First-principles data

| Crystal | Symmetry | System | Theory | Remark | Result |
|---|---|---|---|---|---|
| amorphous SiO2 with 4.1 OH per nm² | - | reaction O-[C5H13O2Si]* + MoF6 → O-MoF5* + [C5H13O2Si]F at a full inhibitor layer of trimethoxy(propyl)silane (bound by Si(nPr)(OMe)3 + H* → SiC5H13O2* + CH4O; 2.8 per nm²), less one molecule per cell,, 1.45 nm² cell | HSE06-D3(BJ)//r²SCAN+rVV10 | not checked against measurements; one patch of a glass that a learned potential made; the separated products may be too high; the slab has a lower form | net reaction energy with reactants and products at infinite separation 0.02 eV |
| gaseous AsOBr2 | - | name: dibromooxoarsenic | ωB97M-V//ωB97X-D3(BJ) | - | Br 4p component of the MO hosting the attached electron after geometry relaxation of the anion 39 %; O 2p component of the MO hosting the attached electron after geometry relaxation of the anion 38 %; As 4s component of the MO hosting the attached electron after geometry relaxation of the anion 11 %; As 4p component of the MO hosting the attached electron after geometry relaxation of the anion 10 %; rms radius of the added electron's orbital at the anion equilibrium geometry 2.2 Å |
| gaseous Ta(NH2)3 | - | name: triamidotantalum | ωB97M-V//ωB97X-D3(BJ) | not checked against measurements; more diffuse functions might bind the anion more; the ion is at best metastable | electron affinity E(optimized neutral) − E(optimized anion) -0.11 eV |
| orthorhombic NbRuB | No. 51 | r2SCAN-relaxed structure, b < c < a | LAK | - | ballistic conductance per unit area across the (001) plane 0.285 ×10¹⁵ S/m²; ballistic conductance per unit area across the (100) plane 0.358 ×10¹⁵ S/m²; ballistic conductance per unit area across the (010) plane 0.738 ×10¹⁵ S/m²; ballistic conductance per unit area across the (110) plane 0.721 ×10¹⁵ S/m²; ballistic conductance per unit area across the (101) plane 0.321 ×10¹⁵ S/m²; ballistic conductance per unit area across the (011) plane 0.677 ×10¹⁵ S/m² |
| O diffusion along the Σ3 (110) twist grain boundary in bcc Mo | - | - | RPBE | the same calculation in r2SCAN missed its lab check | migration activation energy E$_m$ of the O interstitial along [1$\bar{1}$2] 0.80 eV; migration activation energy E$_m$ of the O interstitial along [1$\bar{1}$$\bar{1}$] 0.87 eV |
| a-InGaZnO$_4$ at a low density of 5.24 g/cm³ | - | O atom (bonded to 1 In, 1 Ga and 1 Zn at 1.81 to 2.13 Å), defect-free quenched configuration #2 | r²SCAN with semicore states | such values missed their lab check; a learned potential made the glass | ¹⁷O quadrupolar coupling constant C_Q 6.06 MHz |
| gaseous TiCl4 | - | name: titanium tetrachloride | ωB97M-V//ωB97X-D3(BJ) | - | energy of the relaxed cation relative to the cation at the neutral geometry -0.53 eV; change in anion energy upon geometry optimization from the neutral structure -0.57 eV |
| amorphous InZnO_x (In/Zn = 2/1) | - | O atom (bonded to 2 In and 2 Zn; 3.58 Å from the defect) at an O vacancy holding two H (charge +2; as one H on metal and a hydroxyl; the missing O was bonded to 2 In and 2 Zn; nearest metals In at 2.0 Å, Zn at 2.1 Å, In at 2.7 Å, Zn at 3.3 Å and Zn at 3.4 Å) | LAK on r²SCAN geometries | such values missed their lab check; a learned potential made the glass | ¹⁷O quadrupolar coupling constant C_Q 2.47 MHz |
| D022 NbPd$_3$ | No. 139 | - | r2SCAN | not checked against measurements | Nb s contribution to the projected density of states at the Fermi level 4 %; Nb p-orbital share of the PDOS at E$_F$ 2 %; Nb d-orbital share of the PDOS at E$_F$ 56 %; Pd s contribution to the projected density of states at the Fermi level 5 %; Pd p-orbital share of the PDOS at E$_F$ 6 %; Pd d-orbital share of the PDOS at E$_F$ 28 % |
| a-Ni$_{50}$Zr$_{50}$ | - | without spin polarization, covalent radii sum plus 0.45 Å tolerance for neighbours | r2SCAN | a learned potential made the glass | average Ni-Ni distance 2.64 Å; average Ni-Zr interatomic distance between neighbors 2.79 Å; average Zr-Zr distance 3.35 Å |
| wurtzite AlN with Li on 8.33% of the cation sites and Ta on 8.33% of the cation sites | - | stress-free, one quasi-random Al40Li4Ta4N48 cell, single domain | r²SCAN+rVV10 | not checked against measurements | stiffness tensor element c$_{11}$ 341 GPa; stiffness tensor element c$_{12}$ 137 GPa; stiffness tensor element c$_{13}$ 110 GPa; stiffness tensor element c$_{33}$ 244 GPa; stiffness tensor element c$_{44}$ 106 GPa |
| monoclinic hafnia | No. 14 | substitutional sulfur on the oxygen site, O site surrounded by 3 Hf atoms averaging 2.08 Å away, m$_{tot}$(q = 0) = 0 μB, m$_{tot}$(q = -1) = 1 μB | HSE06 + one-dimensional multiphonon theory | from an extrapolated curve; near or past the s-wave limit, so it only shows fast capture; such values missed their lab check badly, and real capture can be far faster | σ$_n$ (direct multiphonon, 300 K, q = 0) 2.7e-15 cm²; σ$_n$ (direct multiphonon, 150 K, q = 0) 8.5e-16 cm²; σ$_n$ (direct multiphonon, 450 K, q = 0) 5.2e-15 cm²; electron trapping coefficient at 300 K via direct multiphonon emission, trap charge state 0 prior to capture 2.6e-08 cm³/s; thermal activation energy of σ$_n$ near 300 K, electron capture at q = 0 0.05 eV |
| clean Ge(001)-(2×1) | - | reaction Si3H8(g) → SiH(SiH3)2* + H* (dissociative adsorption) at neighbouring atoms of two dimers in one row (bare Ge and bare Ge), 2.56 nm² supercell | r²SCAN+rVV10 | - | d(Si–Ge) at the TS (bond formed) 2.79 Å; d(H–Ge) at the TS (bond formed) 1.87 Å; d(Si–H) at the TS (bond cleaved) 1.71 Å; ν$_i$(TS), lower bound 125 cm-1 |
| orthorhombic disilicon dinitride oxide | No. 36 | substitutional boron on the silicon site, charge -1, C1 symmetry, local vibrational mode: the highest of 3, mostly of atoms other than the defect's B, in a phonon gap | RPBE at r²SCAN's lattice | its lab check passed, but had no case like this | vibrational frequency in the harmonic approximation 832 cm-1 |
| amorphous In-Ga-Zn oxide (In:Ga:Zn = 5:1:6) | - | O atom (bonded to 3 In and 1 Zn; 3.88 Å from the defect) at interstitial H (charge -1; as a hydroxyl; nearest metals Zn at 2.4 Å, Zn at 2.5 Å, In at 2.7 Å, Zn at 2.9 Å and Zn at 3.3 Å) | LAK on r²SCAN geometries | such values missed their lab check; a learned potential made the glass; it may ionize in a larger cell; metals trap two of the electrons, and in HSE06 such forms are almost never as stable as charge +1; the sign means little, as η is near 1 | ¹⁷O quadrupolar coupling constant C_Q 3.21 MHz |
| hydrolysis of the Zr–O bond in the ZrO$_2$ cluster model ZrF$_3$-OZr(OH)$_3$ by H2O in aqueous solution | - | extra explicit H2O: 3, medium: pure water, reaction: hydrolysis | ωB97M-V/C-PCM//B3LYP-D4 | this method missed its lab check; includes the metal's uptake of water; the metal may hold too few waters; forms with a further bridge, which can be much lower, were left out | ΔG of the reactant complex vs. separated reactants (25 °C) -128.5 kJ mol⁻¹; Gibbs free energy of activation for Zr–O bond cleavage at 25 °C relative to the separated reactants -77.6 kJ mol⁻¹; Gibbs free energy of the product complex relative to the separated reactants at 25 °C -114.7 kJ mol⁻¹ |
| otherwise H-covered Si(001) with a (2×1) reconstruction | - | reaction SiH3CH3(g) → SiH2CH3* + H* (dissociative adsorption) at the two atoms of one dimer (bare Si and bare Si), 2.36 nm² supercell | rev-vdW-DF2//r²SCAN+rVV10 | r2SCAN+rVV10 missed its lab check on barriers | barrier height referenced to the adsorbed state 0.29 eV; saddle-point energy relative to the separated reactants -0.15 eV; E$_a$,rev 2.06 eV |
| tetragonal YZn$_{12}$ | No. 139 | r2SCAN-optimized geometry | PBEsol + Boltzmann transport with a constant mean free path | the same calculation in r2SCAN missed its lab check; the mean Hall coefficient's sign depends on the scattering that is assumed | low-field Hall coefficient R$_0$ for H ∥ a at T = 295 K -0.361 ×10⁻¹⁰ m³/C; low-field ordinary Hall coefficient R$_H$ at 295 K for B ∥ c 4.84 ×10⁻¹⁰ m³/C; direction-averaged ordinary low-field Hall coefficient R$_H$ at 295 K (negative for electrons) 1.37 ×10⁻¹⁰ m³/C |
| pseudomorphic Rh film on Al(111) | - | 3 ML film | r²SCAN+rVV10 | - | work function 4.92 eV; shortest interfacial bond length to substrate Al 2.49 Å; surface-layer spin moment per atom, magnitude, from Hirshfeld analysis 1.38 Bohr magnetons; d-band center of the topmost atomic layer (E$_F$ = 0) -1.78 eV |
| antipolar orthorhombic (Pbca) Hf$_{0.5}$Zr$_{0.5}$O$_2$ co-doped with 12.5 cat.% Lu and 12.5 cat.% Nb | - | unstressed, disorder represented by a single Hf$_{12}$Zr$_{12}$Lu$_4$Nb$_4$O$_{64}$ quasirandom cell | PBEsol | not checked against measurements | shortest pseudocubic lattice parameter 5.006 Å; length of the middle pseudocubic axis 5.067 Å; max(a$_{pc}$, b$_{pc}$, c$_{pc}$) 5.231 Å |
| ZnCl$_2$⁻ + H$_2$O channel of dissociative attachment to ZnCl$_2$(OH$_2$) in the gas phase | - | - | CCSD(T)//ωB97X-D3(BJ) | not checked against measurements | minimum energy thermochemically required for the reaction at 0 K -0.45 eV |
| gas-phase reaction Ru(C2H5)Cp(CO)2 → Ru(C2H5)Cp(CO) + CO | - | - | ωB97M-V//PBE0-D3(BJ) | this method missed its lab check | molar enthalpy of reaction at 298 K 132.7 kJ mol⁻¹ |
| N penetration TS at RuAl(100) (Al-terminated) | - | nitrogen coverage 1.4 nm⁻², connecting the most favorable sites at most 2.15 Å and 2.15–4.3 Å beneath the surface | rev-vdW-DF2 | - | maximum displacement of the host atoms 0.85 Å; E$_{strain}$(host) 2.20 eV |
| O-vacancy defect near the interface of an amorphous Al$_2$O$_3$ film on amorphous SiO$_2$ | - | a-Al$_2$O$_3$ side, 2.6 Å from interface 1, site with 3 Al nearest neighbors | HSE06 | one site in one model | net spin moment of the cell at charge -2 0.00 Bohr magnetons; minimum aluminum–aluminum separation across the vacancy in the -2 charge state 2.65 Å |